## ordered CdSe$_{0.2}$S$_{0.8}$ (Cmc2$_1$)
r2SCAN results
V/N: 26.0 Å³ per atom

## GaAu$_3$Ag$_2$ (C2/c)
r2SCAN, with independent particles results
film extinction coefficient at 193 nm: 1.39
real part of the film's complex refractive index at 193 nm: 1.40

## NbTe5 (Cmcm)
vdW-DF-cx results
V/N: 30.0 Å³ per atom

## CaHg(CO3)2 (R-3)
r2SCAN results
V/N: 12.3 Å³ per atom

## AlHg$_2$CuS$_4$ (I$\bar{4}$2m), temperature: 300
r2SCAN results
r2SCAN BTE lattice thermal conductivity along c at room temperature: 0.59 W/m·K

## HfZrTi2Sb2 (I4mm)
r2SCAN results
ρ$_{calc}$: 8.25 g/cm3
energy above the convex hull of competing phases: 4 meV atom⁻¹
cohesion energy: 5.07 eV atom⁻¹
D(E$_F$): 0.50 per eV per atom

## AuGeTe (Pmn2$_1$)
r2SCAN results
K$_0$: 27 GPa

## κ-CoW$_4$Hf$_9$
r2SCAN results
energy width of the hyperbolic regime: 0.00 eV
C* (CIE L*C*h): 1
lightness index L*: 78.7
a* (+ red, − green): 1
yellowness (b*): 1
minimum principal-axis plasma energy ħω_p,min: 1.61 eV